Calculated properties

Li3Mn2S6Ta (space group C2/m); DFT (r2SCAN); Mn 3d orbital occupancy per atom 5.3; occupied Mn 3d band centre relative to the VBM -2.89 eV; Ta 5d orbital occupancy per atom 3.4; S 3p orbital occupancy per atom 5.0; occupied S 3p band centre relative to the VBM -3.34 eV
NOSrY (space group Pbcm); DFT (r2SCAN); absolute value of the nuclear quadrupole coupling constant of nitrogen 0.429 MHz; max. NQR freq. (N) 0.403 MHz
B2 TbZn; DFT (r2SCAN); Tb 5d orbital occupancy per atom 2.6; DOS-weighted average of E − EF over occupied Tb 5d states -1.77 eV; Zn 3d orbital occupancy per atom 9.9; DOS-weighted average of E − EF over occupied Zn 3d states -7.22 eV
Ag7F2S2 (space group C2/m); DFT (r2SCAN); principal component of the electric field gradient at the sulfur site 7.97 ×10²¹ V/m²; electric field gradient asymmetry η at the sulfur nucleus 0.05; absolute value of the nuclear quadrupole coupling constant of sulfur 13.4 MHz; max. NQR freq. (S) 6.69 MHz; principal component of the electric field gradient at the fluorine site 6.77 ×10²¹ V/m²; electric field gradient asymmetry η at the fluorine nucleus 0.06
BaO5Se2 (space group P21/c); DFT (r2SCAN); band gap pressure coefficient -33.1 meV/GPa; calculated bandgap volume deformation potential αV 1.26 eV; calculated aV (lowest direct gap) 1.29 eV; bulk modulus −V(∂P/∂V) 38.0 GPa
NiZn3 (space group I4/mmm); DFT (r2SCAN); V/N 12.6 Å3/atom
Mo5NbV2W (space group Cmc21); DFT (r2SCAN); V/N 15.3 Å3/atom
half-Heusler HoNiSb; DFT (r2SCAN); CBM effective mass 0.65 m₀
SbSe4Y5 (space group Immm); r2SCAN+rVV10; mean Bader atomic volume of yttrium 16.3 Å³; mean Bader atomic volume of antimony 38.8 Å³; mean Bader atomic volume of selenium 32.0 Å³
AcO4W (space group C2/c); r2SCAN+U; closest W–O contact distance 1.87 Å; closest Ac–O contact distance 2.52 Å
Au2Pd3Sn2 (space group C2/m); DFT (r2SCAN); resistivity–mean free path product along the worst axis 17.8 ×10⁻¹⁶ Ω m²
AgS4SbSc (space group Imma); DFT (r2SCAN); mean Bader atomic volume of silver 22.3 Å³; mean Bader atomic volume of scandium 10.2 Å³; mean Bader atomic volume of antimony 17.7 Å³; mean Bader atomic volume of sulfur 27.1 Å³
AlNb3(AsO4)6 (space group R3); r2SCAN + spin-orbit coupling; spin-orbit-induced spin splitting in the valence band 5 meV; spin-splitting coefficient αVB 0.07 eV Å; CB spin splitting 10 meV; conduction-band spin-splitting coefficient α 0.10 eV Å
GaInSTe3Zn (space group P1); hybrid DFT (HSE06); calculated minimum vertical gap between the valence and conduction bands 1.93 eV; calculated energy gap including spin-orbit interaction 1.70 eV; calculated direct band gap with SOC 1.72 eV
RuSi2Ti2 (space group P4/mbm); DFT (r2SCAN); V/N 14.5 Å3/atom
Mo2NiRh6 (space group C2/m); DFT (r2SCAN); resistivity–mean free path product along the worst axis 12.5 ×10⁻¹⁶ Ω m²
La2Fe5Si4 (space group Fmmm); DFT (r2SCAN) (remark: metallic, and in good metals electrons carry most of the heat); bulk/shear modulus ratio 1.81; longitudinal acoustic velocity 5.41 km/s; shear sound velocity 3.06 km/s; average sound velocity 3.40 km/s; ΘD 396 K; κph,min 0.98 W/m-K
AlAuZr (space group F-43m); r2SCAN + spin-orbit coupling; spin-orbit-induced spin splitting in the valence band 13 meV; spin-splitting coefficient αVB 0.46 eV Å; CB spin splitting 0.00 meV; conduction-band spin-splitting coefficient α 0.05 eV Å
AlAuSrZn2 (space group Imm2); DFT (r2SCAN); mean Bader atomic volume of strontium 18.9 Å³; mean Bader atomic volume of gold 31.6 Å³; mean Bader atomic volume of zinc 19.8 Å³; mean Bader atomic volume of aluminum 13.8 Å³
Cs3Pb2CuCl9 (space group C2/m); r2SCAN+U+rVV10; mean Bader atomic volume of cesium 39.6 Å³; mean Bader atomic volume of lead 22.4 Å³; mean Bader atomic volume of copper 10.8 Å³; mean Bader atomic volume of chlorine 32.3 Å³
Cu6FeGeSe8 (space group F-43m); DFT (r2SCAN); spontaneous magnetization 0.084 T; spin polarization at the Fermi level 7 %
Cu2NiTa (space group Pmmn); DFT (r2SCAN); density of electronic states at εF 0.51 per eV per atom
F6KOs (space group R-3); DFT (r2SCAN); principal component of the electric field gradient at the potassium site 1.16 ×10²¹ V/m²; electric field gradient asymmetry η at the potassium nucleus 0.00; absolute value of the nuclear quadrupole coupling constant of potassium 1.69 MHz; max. NQR freq. (K) 0.846 MHz; principal component of the electric field gradient at the fluorine site 13.7 ×10²¹ V/m²; electric field gradient asymmetry η at the fluorine nucleus 0.09
CH7F5N6O2S (space group P-1); r2SCAN+rVV10; single-crystal elastic constant C11 25.5 GPa; single-crystal elastic constant C12 12.0 GPa; single-crystal elastic constant C13 16.1 GPa; single-crystal elastic constant C22 23.2 GPa; single-crystal elastic constant C23 12.4 GPa; single-crystal elastic constant C33 48.0 GPa